Simulation summary

Crystal, Space group, Method, Result
Rb3ScF6, #225, r²SCAN shifted to the HSE06 gap, "direct-transition absorption onset at α = 10 × 10⁴ cm⁻¹ 9.41 eV; α_direct at λ = 589 nm 0.00 per μm; ideal solar cell efficiency η (thickness L = 0.5 μm, direct absorption) 0.0 %"
InF3, Pm-3m, r²SCAN shifted to the HSE06 gap, "direct-transition absorption onset at α = 10 × 10⁴ cm⁻¹ 7.58 eV; α_direct at λ = 589 nm 0.00 per μm; ideal solar cell efficiency η (thickness L = 0.5 μm, direct absorption) 0.0 %"
FrYbCl3, #221, r²SCAN+rVV10 shifted to the HSE06 gap, "direct-transition absorption onset at α = 10 × 10⁴ cm⁻¹ 3.60 eV; α_direct at λ = 589 nm 0.00 per μm; ideal solar cell efficiency η (thickness L = 0.5 μm, direct absorption) 2.4 %"
CaSnF6, #225, r²SCAN shifted to the HSE06 gap, "direct-transition absorption onset at α = 10 × 10⁴ cm⁻¹ 8.91 eV; α_direct at λ = 589 nm 0.00 per μm; ideal solar cell efficiency η (thickness L = 0.5 μm, direct absorption) 0.0 %"
Cs4CaPb3F12, #229, r²SCAN shifted to the HSE06 gap, "direct-transition absorption onset at α = 10 × 10⁴ cm⁻¹ 5.11 eV; α_direct at λ = 589 nm 0.00 per μm; ideal solar cell efficiency η (thickness L = 0.5 μm, direct absorption) 0.0 %"
K2NaCrF6, Fm-3m, r²SCAN+U shifted to the HSE06 gap, "direct-transition absorption onset at α = 10 × 10⁴ cm⁻¹ 8.82 eV; α_direct at λ = 589 nm 0.00 per μm; ideal solar cell efficiency η (thickness L = 0.5 μm, direct absorption) 0.0 %"
SrCrAtO6, #149, r²SCAN shifted to the HSE06 gap, "direct-transition absorption onset at α = 10 × 10⁴ cm⁻¹ 1.56 eV; ideal solar cell efficiency η (thickness L = 0.5 μm, direct absorption) 28.8 %"
LiFe2Br6, C2/c, r²SCAN+U+rVV10 shifted to the HSE06 gap, direct-transition absorption onset at α = 10 × 10⁴ cm⁻¹ 1.96 eV